Computed values

Compound & Space group & System & Theory & Remark & Result \\
\hline
cubic perovskite RbCdF3 & - & In atom occupying a Cd lattice site, 1 in 7 & HSE06 & doubtful: it includes the strain energy of another functional's geometry & energy of substitution 0.83 eV \\
Ni5GeSi & P4/mmm & - & LDA & - & average DOS within approximately ±0.4 eV of the Fermi level 0.465 states/eV per atom \\